Calculated properties

DFT-r2SCAN run on Ga3Rh2RuSc3 (P-62m), (10-10) surface plane, 6.3-Å-thick slab finished: calculated E_gap = 0.00 eV
r2SCAN+SOC run on NbAuAl (P-6m2), Ge substituting for Al, 1 in 12 (remark: doubtful: it includes the strain energy of another functional's geometry) finished: substitution energy = 0.58 eV
r2SCAN+rVV10 run on Ru3Cr (P-6m2), substitutional Mo on the Cr site, 1/9 substitution finished: near-Fermi-level density of states (DOS, window half-width ≈ 0.4 eV) = 0.987 states/eV per atom
DFT-HSE06 run on TaTiMg (P4/nmm), (110) surface plane, 9.2-Å-thick slab finished: workfunction = 4.11 eV
WC run on VMoW2O8 (Cmmm), (010) surface plane, 3.4-Å-thick slab finished: workfunction = 4.76 eV
DFT-PBEsol run on Pb3S2Te (C2/m) finished: volume per atom = 28.2 Å3/atom
DFT-r2SCAN run on Ni2SrGe (P6_3/mmc), substitutional Ag on the Ni site, 1/16 substitution finished: substitution energy = 0.74 eV
DFT-PBEsol run on BaLiP (P-6m2), neutral vacant P site, supercell of 54 atoms finished: calculated widest gap in the density of states around E_F = 0.280 eV, calculated HOMO-LUMO gap = 0.000 eV